Relaxed structures from a DFT study of these cases:
- an O vacancy with added H near the interface of amorphous HfO2 on amorphous SiO2
- an O vacancy near the interface of amorphous HfO2 on amorphous SiO2

They can include metastable forms and reference structures, such as a clean host or a free molecule. Learned potentials proposed many of the starting structures, and made any amorphous part.

A periodic cell (Hf40O150Si35), relaxed in r2SCAN:
225
Lattice="11 0 0 0 11 0 0 0 24.3671" pbc="T T T"
O 6.99 3.672 0.079
Si 7.936 2.349 0.192
Hf 7.994 7.353 0.168
Hf 3.292 10.794 0.2
O 1.172 3.257 0.561
O 0.834 8.724 0.737
Hf 4.295 7.621 0.859
O 6.956 1.257 0.958
O 9.258 2.762 1.08
Hf 10.534 4.59 1.144
O 6.205 8.031 1.229
O 1.61 0.323 1.255
O 8.667 5.797 1.464
O 8.948 8.695 1.47
Hf 7.18 10.081 1.511
Hf 10.785 10.498 1.486
O 3.459 9.33 1.828
O 3.946 0.937 1.854
O 8.915 0.128 2.054
Hf 2.205 2.133 2.074
O 0.623 5.839 2.25
O 3.371 6.734 2.408
O 4.096 3.406 2.519
Hf 5.602 1.98 2.692
O 0.039 1.295 2.931
O 7.306 3.066 2.973
O 5.749 10.825 2.952
Hf 1.513 7.65 3.114
O 0.132 9.224 3.083
Hf 9.152 1.9 3.152
O 9.75 4.127 3.223
Hf 7.858 5.021 3.213
O 1.392 3.407 3.397
O 7.428 9.2 3.383
Hf 9.246 8.422 3.485
Hf 3.656 10.468 3.481
Hf 3.983 5.163 3.614
O 5.938 5.583 3.587
O 2.437 0.987 3.88
Hf 0.358 4.954 4.314
O 8.286 6.744 4.331
O 10.838 7.104 4.319
O 8.105 0.648 4.439
O 2.744 8.727 4.359
O 2.137 5.981 4.543
O 5.362 1.694 4.642
Hf 6.546 10.207 4.917
Hf 1.055 1.918 5.048
O 9.908 2.364 5.205
O 3.942 3.94 5.286
O 4.536 10.268 5.283
O 7.556 4.494 5.436
O 9.212 9.179 5.439
O 4.393 6.377 5.463
O 6.059 8.264 5.545
Hf 6.461 6.296 5.712
O 1.28 3.854 5.798
O 0.161 0.239 5.985
O 10.139 5.261 5.987
Hf 9.771 7.262 6.137
Hf 3.989 8.413 6.09
Hf 9.079 0.429 6.188
Hf 4.477 2.282 6.332
O 2.509 1.729 6.481
Hf 2.78 5.181 6.502
Hf 8.962 3.675 6.581
O 7.12 10.809 6.749
O 8.019 6.863 7.019
O 0.29 8.029 7.091
O 8.261 1.929 7.21
O 2.449 9.34 7.265
O 3.345 6.942 7.537
O 5.898 3.025 7.597
Hf 0.483 10.039 7.592
O 1.225 5.587 7.81
O 4.627 0.763 7.901
O 3.439 3.738 7.913
O 5.86 5.887 7.95
O 4.883 9.038 7.936
O 0.047 2.989 8.062
O 9.656 10.745 8.198
Hf 6.666 1.138 8.372
Hf 1.895 2.372 8.407
O 1.665 0.315 8.515
O 8.837 4.36 8.501
Hf 1.665 7.448 8.612
Hf 3.477 10.344 8.808
Hf 7.785 6.159 8.896
Hf 10.897 4.741 9.159
O 9.786 6.585 9.206
Hf 4.852 7.468 9.219
Hf 5.069 4.094 9.304
O 0.43 8.929 9.466
O 6.995 10.526 9.601
O 8.215 1.793 9.738
O 3.087 8.483 9.707
O 6.902 7.702 9.755
O 3.932 5.808 9.919
O 5.561 2.204 9.991
O 1.555 3.869 10.044
Hf 9.233 0.092 10.171
O 2.567 1.722 10.21
O 6.842 4.759 10.168
O 1.111 6.352 10.3
Hf 8.259 3.426 10.786
Hf 10.489 7.701 10.834
O 9.042 9.152 10.847
O 10.181 3.78 10.889
O 10.73 0.995 10.988
O 4.165 10.664 10.958
Hf 7.013 9.273 11.115
O 5.062 8.287 11.208
O 3.992 3.788 11.298
Hf 4.233 1.79 11.49
Hf 0.932 2.474 11.491
Hf 2.616 5.279 11.478
O 9.059 6.491 11.818
O 7.806 0.06 12.007
Si 4.24 9.432 12.035
O 7.841 2.655 12.498
O 0.584 7.657 12.469
O 2.477 1.521 12.64
O 1.256 4.229 12.716
O 5.597 1.418 12.868
O 2.94 9.198 12.93
Si 7.199 1.245 12.973
O 7.407 8.104 12.987
O 3.457 6.179 13.059
O 5.526 9.733 13.083
Si 8.544 6.923 13.27
O 0.39 2.297 13.733
Si 1.665 1.334 14.04
Si 0.266 7.268 14.003
O 7.778 5.795 14.128
Si 6.305 8.68 14.083
O 9.624 3.994 14.247
Si 0.294 4.1 14.228
O 9.673 7.621 14.196
O 1.22 10.792 14.173
Si 2.136 9.467 14.337
O 0.491 5.757 14.418
Si 4.316 6.178 14.414
O 7.644 0.92 14.501
O 5.369 7.45 14.458
O 5.039 4.723 14.596
O 1.216 8.264 14.857
Si 8.454 4.685 15.121
O 2.689 1.806 15.156
O 7.173 9.431 15.211
O 3.254 9.752 15.459
O 7.2 3.808 15.716
Si 7.83 10.875 15.693
O 0.726 3.758 15.795
O 3.508 6.409 15.814
Si 5.59 3.945 15.927
O 4.928 2.484 16.209
O 9.373 10.884 16.218
O 9.16 5.399 16.393
Si 3.432 1.984 16.574
O 0.429 1.386 16.949
O 7.033 0.284 17.032
Si 3.46 10.029 17.034
Si 0.938 2.947 17.155
O 5.059 4.807 17.214
Si 4.206 6.192 17.266
O 4.997 9.765 17.311
O 3.295 0.594 17.373
O 2.54 3.014 17.448
Si 10.094 0.624 17.483
O 5.322 7.306 17.595
O 2.55 9.053 17.936
Si 8.982 5.687 17.962
Si 6.261 10.338 18.073
O 9.198 1.779 18.219
O 7.679 6.544 18.23
O 3.075 6.434 18.405
O 0.171 3.465 18.498
O 10.255 6.511 18.517
O 7.068 9.017 18.553
Si 6.507 7.5 18.665
O 10.408 10.544 18.652
O 8.726 4.314 18.768
Si 9.694 3.075 19.07
Si 2.648 7.876 19.053
O 5.928 0.213 19.38
O 1.225 7.708 19.746
Si 10.702 7.231 19.886
Si 9.85 10.169 20.132
O 6.005 7.128 20.166
O 3.717 8.363 20.188
O 9.83 8.558 20.238
O 8.363 10.742 20.376
Si 6.941 0.462 20.607
O 9.612 2.813 20.684
O 7.128 2.048 20.775
O 10.529 6.171 21.108
Si 4.752 7.524 21.12
O 10.801 10.853 21.256
Si 8.28 2.804 21.62
O 3.921 6.245 21.663
O 6.25 10.882 21.938
O 7.744 4.281 21.996
O 5.371 8.429 22.337
O 0.897 1.855 22.628
Si 0.326 0.32 22.703
O 5.15 4.202 22.682
Si 10.617 6.568 22.679
O 0.96 7.526 22.731
O 2.53 4.113 22.754
Si 3.827 5.128 22.854
O 8.455 2.002 23.042
Si 6.111 9.712 23.011
O 1.629 10.28 23.032
O 9.357 7.425 23.147
Si 6.642 4.61 23.153
Si 1.919 2.796 23.492
O 6.737 6.14 23.579
O 10.712 5.303 23.695
Si 1.529 8.69 23.655
O 3.143 8.641 23.838
O 7.481 9.354 23.798
O 10.362 0.022 23.938
O 3.082 1.799 24.026
O 3.873 5.933 24.247
O 5.245 10.293 24.273
